Computed values

Bi4Ti3Ba (Fmmm); r2SCAN+rVV10; principal component of the electric field gradient at the barium site: -3.48 ×10²¹ V/m²; ηQ(Ba): 0.56; Ba quadrupolar coupling constant CQ (absolute value): 19.8 MHz; highest nuclear quadrupole resonance frequency of barium: 10.4 MHz
AgAl2Se4 (I-4); r2SCAN+rVV10; principal component of the electric field gradient at the silver site: 0.94 ×10²¹ V/m²; ηQ(Ag): 0.00; principal component of the electric field gradient at the selenium site: -9.46 ×10²¹ V/m²; ηQ(Se): 0.27